Calculated properties

We ran r2SCAN on the (110) gamma-CuI surface (14.8 Å film) and found that its specific surface energy is 0.1 J m⁻².
When the (001) surface of Ru3Co (space group C2/m) (13.7 Å film) is calculated with MACE-MPA-0 (machine-learned potential), the specific surface energy is 2.6 J m⁻².